Calculated properties

## the gas-phase dissociative ionization e⁻ + WO2(OH)2 → WO(OH)2⁺ + O + 2 e⁻
ωB97M-V//ωB97X-D3(BJ) results
remark: not checked against measurements
reaction threshold energy from thermochemistry at 0 K: 14.77 eV

## TaN (P-6m2), freestanding (11-20) thin film (t = 1.76 nm), 12 atomic layers, 300 K, current along [0001]
r2SCAN meta-GGA results
remark: not checked against measurements; magnetic here, unlike the bulk, perhaps spuriously
ballistic conductance per unit width: 5.49 G₀/nm
conductance per unit cross-section in the ballistic limit: 0.241 ×10¹⁵ S/m²
ballistic G/A as a fraction of the bulk value: 10.2
σ/σ_bulk (same constant τ): 9.99
relative contribution of the majority spin channel to the total ballistic conductance: 53 %

## ordered In0.75Al0.25As (P-43m), silicon-for-aluminum substitution, an ordered alloy, with the pure elements as reservoirs
r²SCAN+rVV10 with HSE06 band edges results
remark: not checked against measurements
formation energy (E_F = E_g/2): 1.12 eV
thermodynamically stable charge state at E_F = E_VBM + E_g/2: 1 e

## rearranged model of amorphous Al2O3 with OH termination in which fluorine replaces 3.6 OH groups per square nanometer, reaction OH(surface) + HF(g) → F(surface) + H2O(g), 1.11 nm² cell
HSE06//r²SCAN+rVV10 results
remark: not checked against measurements; a rebuilt layer, which a real surface needn't reach; one patch of a glass that a learned potential made
ΔE_r averaged over coverage from 0 to this value: -0.55 eV
mean reaction energy between 1.8 nm⁻² and this coverage: -0.58 eV